hydrogen interstitial (H_i) in a-In-Ga-Zn-O with In:Ga:Zn = 1:2:1, mean over 3 sites with 1 In around the site, Fermi level at the conduction band minimum, against ½H2 by DFT-HSE06 (remark: a learned potential made the glass; not checked against measurements) => formation energy (charge -1, counting only the hydride at -1) 0.76 eV
a-Ga-Zn-O (cation ratio Ga:Zn = 1:1), Ga atom (neighbours O at 1.87, 1.92, 1.99 and 2.21 Å; nearest metal Ga at 2.89 Å; 1.8 Å from the defect) with the most spin in its sphere at an O vacancy (charge +1; the missing O was bonded to 2 Ga and 1 Zn; nearest metals Ga at 1.8 Å, Zn at 2.0 Å, Ga at 2.7 Å, Ga at 3.5 Å and Ga at 3.6 Å) by DFT-r2SCAN (remark: not checked against measurements; a learned potential made the glass; this method's Ga and In couplings were 30 to 70% too small in two measured radicals; the isotropic part lacks core polarization; this form is never the stable one in HSE06) => isotropic ⁶⁹Ga hyperfine coupling 2671 MHz, principal ⁶⁹Ga hyperfine value (smallest in size) 2598 MHz, principal ⁶⁹Ga hyperfine value (middle in size) 2600 MHz, principal ⁶⁹Ga hyperfine value (largest in size) 2816 MHz
Ta [Im-3m], randomly placed Si atoms on Ta sites, 3.0 per 100 lattice sites by r2SCAN on PBEsol geometries => density of states at the Fermi level 1.1 states/(eV atom)
gaseous GeI4, name: germanium tetraiodide by binary-encounter-Bethe (BEB) theory on Hartree-Fock orbitals with an ωB97M-V threshold (remark: not checked against measurements) => peak total electron-impact ionization cross section 23.7 Å², electron energy at the peak of the ionization cross section 54 eV
hydroxylated monoclinic ZrO2(-111), with 4.5 bridging OH per nm², H2O adsorbed on a full inhibitor layer of (dimethylamino)trimethylsilane (bound by SiMe3(NMe2) + H* → SiC3H9* + C2H7N; 3.0 per nm²), 1.33 nm² cell by HSE06-D3(BJ)//r2SCAN+rVV10 (remark: r2SCAN+rVV10 missed its lab check on layers' densities and losses) => molecular adsorption energy (negative if bound) -0.75 eV
the gas-phase reaction Si(CH3)3(OCH3) + cyclo[NHSiH2NHSiH2] → Si(CH3)3(cyclo[NSiH2NHSiH2]) + CH3OH, second reactant: a molecular model of a silazane ring of two Si; surface modeled: silicon nitride by transition-state theory with Eckart tunneling on PW6B95-D3(BJ)//ωB97X-D3(BJ) (remark: not checked against measurements; a structure keeps a stray imaginary mode) => log10 of the rate constant in cm³ molecule⁻¹ s⁻¹ (100 °C, high-pressure limit) -36.4, log10 of the rate constant in cm³ molecule⁻¹ s⁻¹ (200 °C, high-pressure limit) -32.0, log10 of the rate constant in cm³ molecule⁻¹ s⁻¹ (300 °C, high-pressure limit) -29.2, log10 of the rate constant in cm³ molecule⁻¹ s⁻¹ (400 °C, high-pressure limit) -27.1
hydroxylated monoclinic HfO2 (-111) facet with 2.3 terminal OH and 2.3 μ-OH groups per nm², surface Hf atom (bonded to 6 O, and to O of the adsorbate; 1.9 Å below the adsorbate-free surface's top heavy atom; one of 2 alike) beside intact adsorbed CoCp(CO)2, at a coverage of 0.76/nm² by r2SCAN on r2SCAN+rVV10 geometries (remark: a bond of the surface opens; less sure, as electrons probably drifted into a level that the hole pulls down) => Bader charge of Hf (with the core hole, counting its charge) 2.79 e
Si-I, substitutional Y impurity, charge state -1, off-center Y, free-carrier scattering neglected, defect concentration 1×10²⁰ cm⁻³ by r2SCAN + T-matrix and Boltzmann transport (remark: this method missed its lab check on dopants that give free carriers; rough, as an atom is too loosely held to be harmonic) => lattice thermal conductivity at 300 K (free paths limited by boundaries to 20 nm) 11.0 W/(m K), lattice thermal conductivity at 300 K (free paths limited by boundaries to 100 nm) 18.2 W/(m K), lattice thermal conductivity at 300 K (free paths limited by boundaries to 1000 nm) 24.9 W/(m K)
LaNi2AsN [Cmcm, no. 63], DFT-r2SCAN optimised structure, a0 < c0 < b0 by r2SCAN + Boltzmann transport with a constant relaxation time (remark: this method missed its lab check on Hall coefficients for a constant mean free path; a component's sign depends on the scattering that is assumed) => ordinary weak-field Hall coefficient at 295 K (negative if electron-like) (field along a) -0.039 ×10⁻¹⁰ m³/C, ordinary weak-field Hall coefficient at 295 K (negative if electron-like) (field along b) 0.704 ×10⁻¹⁰ m³/C, ordinary weak-field Hall coefficient at 295 K (negative if electron-like) (field along c) -2.48 ×10⁻¹⁰ m³/C, ordinary weak-field Hall coefficient at 295 K (negative if electron-like) (averaged over directions) -0.604 ×10⁻¹⁰ m³/C
zirconium nickel phosphide ZrNi4P2 [P42/mnm, no. 136], crystal structure from r2SCAN by r2SCAN + Boltzmann transport with a constant mean free path (remark: this method missed its lab check) => ordinary weak-field Hall coefficient at 295 K (negative if electron-like) (field along a) 0.900 ×10⁻¹⁰ m³/C, ordinary weak-field Hall coefficient at 295 K (negative if electron-like) (field along c) 0.370 ×10⁻¹⁰ m³/C, ordinary weak-field Hall coefficient at 295 K (negative if electron-like) (averaged over directions) 0.724 ×10⁻¹⁰ m³/C
ion-pair channel e⁻ + Si(O)H(OH)(g) → Si(O)H⁺(g, rearranged) + OH⁻(g) + e⁻ by r2SCAN-D4//ωB97X-D3(BJ) (remark: not checked against measurements) => thermochemical threshold energy at 0 K 10.23 eV
Al-substituted rutile TiO2 (16-f.u. supercell, 2 Al_Ti, 1 oxygen vacancy), lowest-energy configuration found, (001) film under +1% biaxial strain, space group Cm, ideal rutile axes with a ≤ b by DFT-PBEsol (remark: not checked against measurements; the rutile cell can't hold a distortion that may lower it; functionals disagree on whether it's polar; undoped rutile TiO2 comes out much too soft; includes local shifts around the defects) => mean polar displacement of Ti along a 0.037 Å, mean polar displacement of Ti along b 0.037 Å, mean polar displacement of Ti along c 0.047 Å
a free-standing (010) film of 6 cation layers cut from polar orthorhombic (Pca21) Hf0.5Zr0.5O2, polar axis c, Hf and Zr in alternate planes, with 1 × (O replaced by NH) on each face per 27 Å² cell by LDA on r2SCAN+rVV10 geometries (remark: not checked against measurements; sensitive to the arrangement of H) => magnitude of the difference between its faces' vacuum levels 0.02 eV
the reaction CCN* → C2* + N* on Si-terminated IrSi(011) (axes b < a < c) by harmonic transition-state theory on r2SCAN+rVV10//rev-vdW-DF2 (remark: the same calculation in rev-vdW-DF2 missed its lab check on barriers; a much lower path may exist) => log10 of the forward rate constant in s⁻¹ (200 °C) -20.3, log10 of the forward rate constant in s⁻¹ (300 °C) -14.5, log10 of the forward rate constant in s⁻¹ (400 °C) -10.4, log10 of the backward rate constant in s⁻¹ (300 °C, per site at unit coverages) -1.6
ZrCl4 adsorbed on fluorinated rutile SnO2(110) with 4.7 terminal and 4.7 bridging F per nm², intact molecule, surface coverage 0.78 nm^-2 by rev-vdW-DF2//r2SCAN+rVV10 (remark: not checked against measurements; partly dissociated, with a bond stretched by over 18%; depends on the slab's thickness; a bond of the surface opens) => adsorption energy (negative if bound) -1.08 eV
InGaZnO4 [P2/m], interstitial Ga, with its cations ordered, net spin 1 μB at charge +2 and 0 μB at charge +1, in a metastable form at charge +2 by DFT-HSE06 (remark: one charge is never the lowest (negative U); the same atoms are lower as another defect; such values missed their lab check) => relaxation energy (charge +2, from the geometry of charge +1) 0.87 eV, Huang Rhys factor (charge +2, from the geometry of charge +1) 18, effective phonon energy (charge +2, along the +2/+1 configuration coordinate) 43 meV, relaxation energy (charge +1, from the geometry of charge +2) 0.64 eV, Huang Rhys factor (charge +1, from the geometry of charge +2) 13, effective phonon energy (charge +1, along the +2/+1 configuration coordinate) 40 meV
dissociative attachment of an electron to an isolated Ru(OAc) molecule yielding OAc⁻ and atomic Ru by PBE0-D3(BJ)//ωB97X-D3(BJ) (remark: not checked against measurements; an atom's spin-orbit lowering may be too small) => thermochemical threshold energy at 0 K 0.40 eV
c-In2O3, N at an interstitial site, Δμi = 0 for all elements, relative to the elemental phases by rev-vdW-DF2 with HSE06 band edges (remark: a lower state may be missing; not checked against measurements) => formation energy with Fermi level in mid gap 3.06 eV, most stable charge with Fermi level in mid gap 2 e
Σ99 (771)[1-10] symmetric tilt grain boundary in diamond-cubic C by DFT-r2SCAN (remark: a lower structure may exist) => radius of the largest interstitial hole, to the nearest nucleus 1.81 Å
amorphous Si3N4 surface with 4.3 NH2 nm⁻² and 4.3 NH nm⁻², reaction [C2F3O2]* + MoO2Cl2 → Cl* + [C2F3O2]MoO2Cl at a full inhibitor layer of CF3COOH (bound by CF3COOH + NH2* → C2O2F3* + NH3; 3.4 per nm²), less one molecule per cell,, supercell area 1.16 nm², p_gas = 10 Pa by transition-state theory on rev-vdW-DF2//r2SCAN+rVV10 (remark: not checked against measurements; its edge-sharing tetrahedra may be unusually reactive; one patch of a glass that a learned potential made; the slab has a lower form; with estimated vibrations) => log10 of the rate constant of the reaction from the adsorbed state in s⁻¹ (400 °C) -1.6
bare W(110), HCOOH adsorbed, 1.13 nm² cell by r2SCAN+rVV10 => change in the cell's dipole moment on adsorption (positive if its positive end points outward) 0.33 e Å, change in work function on adsorption -0.55 eV, zero-point correction to the adsorption energy 0.01 eV, harmonic entropy of adsorption (250 °C, 1 bar) -192 J/(mol K)
Pca2₁ ZrO2 with Ga on 3.12% and Nb on 3.12% of the cation sites, stress-free cell, one SQS of composition Zr30GaNbO64, uniform +P to -P reversal, polar ↔ spacer layers by DFT-r2SCAN (remark: not checked against measurements) => energy of the reversed state relative to the start, with the dopants left in place -1.1 meV per formula unit, spontaneous polarization (half the charge switched along c) 48.6 μC/cm²
Br⁻ production by DEA to gas-phase SiFBr with SiF as the neutral fragment by PBE0-D3(BJ)//ωB97X-D3(BJ) (remark: not checked against measurements) => thermochemical threshold energy at 0 K 0.65 eV
hexagonal ZnO (P63mc) in which F substitutes for 2.08% of the O (dopant concentration 8.8×10²⁰ cm⁻³), periodic neutral impurities, r2SCAN lattice of the undoped host, spin-orbit coupling neglected by DFT-r2SCAN (remark: the same calculation in HSE06 missed its lab check) => rise of the absorption edge (undoped host with as many electrons in rigid bands) 1.176 eV, optical effective mass (undoped host with as many electrons in rigid bands) 0.437 m_e, unscreened plasma energy (undoped host with as many electrons in rigid bands) 1.67 eV
non-crystalline In–Ga–Zn oxide with [In]:[Ga]:[Zn] = 2:1:3, H atom (neighbours Zn at 1.61 Å (which has 3 O), In at 2.11 Å (5 O), In at 2.33 Å (4 O); nearest O at 2.73 and 2.84 Å) at an O vacancy holding one H (charge -1; as H on metal; the missing O was bonded to 2 In and 1 Zn; nearest metals Zn at 1.8 Å, In at 2.1 Å, In at 2.3 Å, In at 3.3 Å and In at 3.4 Å) by LAK on r2SCAN geometries (remark: such values missed their lab check, which had only other elements; a learned potential made the glass; metals trap two of the electrons, and in HSE06 such forms are almost never as stable as charge +1; includes a lasting rearrangement of the glass) => quadrupole coupling C_Q of ²H 0.054 MHz, field-gradient asymmetry η 0.56
substitutional defect Pt_Te in an unsupported 2H-MoTe2 sheet one monolayer thick by DFT-HSE06 (remark: such values missed their lab check) => transition level above valence band (+1/0) -0.08 eV, transition level below conduction band (+1/0) 1.64 eV, transition level relative to the vacuum level (+1/0) -5.29 eV, transition level above valence band (0/-1) 1.23 eV, transition level below conduction band (0/-1) 0.34 eV, transition level relative to the vacuum level (0/-1) -3.99 eV
one Au atom on suspended graphene with a H-saturated double vacancy, each of its 4 edge atoms bearing one H, transition state for permeation through the layer by r2SCAN+rVV10 => distance from the sheet's mid-plane 1.00 Å, Bader charge of Au 0.25 e, Hirshfeld moment of Au 0.10 μB, net spin moment 1 μB, shortest Au-C distance 2.06 Å, deformation energy of the sheet 3.97 eV
non-crystalline In–Ga–Zn oxide with [In]:[Ga]:[Zn] = 4:2:3, O atom (bonded to 2 In and 1 Zn; 3.08 Å from the defect) at interstitial H (charge -1; as H on metal; nearest metals In at 1.9 Å, Ga at 2.0 Å, Ga at 2.1 Å, Ga at 2.8 Å and Zn at 3.4 Å) by LAK on r2SCAN geometries (remark: such values missed their lab check; a learned potential made the glass; usually not the lowest form at this charge) => quadrupole coupling C_Q of ¹⁷O 4.52 MHz
the gas-phase ligand exchange TaCl5 + SiH(CH3)3 → TaHCl4 + SiCl(CH3)3 by ωB97X-D3(BJ) => Ta-Cl distance (reacting bond in the first reactant) 2.27 Å, Ta-Cl Mayer bond order (reacting bond in the first reactant) 1.22, Hirshfeld charge on the Ta in the first reactant 0.61 e, Si-H distance (reacting bond in the second reactant) 1.49 Å, Si-H Mayer bond order (reacting bond in the second reactant) 0.94, Hirshfeld charge on the Si in the second reactant 0.36 e
solid Ga(C7H9N)Cl3 (C7H9N has SMILES Cc1cncc(C)c1), molecular solid, space group: P-1, formula units per primitive cell: 2 by rev-vdW-DF2 (remark: this method missed its lab check on differences between like compounds; this functional's sublimation energies depend on the pseudopotentials) => static sublimation energy (no vibrations) 123.7 kJ/mol, sublimation enthalpy at 298 K 116.7 kJ/mol, energy to separate the crystal into unrelaxed molecules 131.3 kJ/mol, energy change of a free molecule on relaxing from its shape in the crystal -7.7 kJ/mol
Sn-doped Ge (Fd-3m, 6.8×10²⁰ cm⁻³, 1.56 at.% substitutional Sn), neutral dopants arranged periodically, fixed undoped r2SCAN cell, without spin-orbit interaction, Ec evaluated at L by DFT-r2SCAN (remark: not checked against measurements) => number of free carriers per dopant in the host's bands 0.00
rock-salt phase of Al0.75Sc0.25N containing 2.08 at.% Zn (cation basis) and 2.08 at.% O (anion basis), zero external stress, random alloy modelled by one Al35Sc12ZnN47O SQS by r2SCAN+rVV10 => mean Bader charge of Al 2.53 e, mean Bader charge of Sc 1.90 e, mean Bader charge of Zn 1.19 e, mean Bader charge of N -2.36 e, mean Bader charge of O -1.54 e